Simulation summary

## magnesium cadmium copper oxide MgCdCu2O4 (space group R3m)
TASK results
density of states within about 0.2 eV of the Fermi energy: 0.343 states/eV per atom
electron spin polarization in an energy window around EF: -91.15 %
largest local spin magnetic moment μ_spin: 0.630 μ_B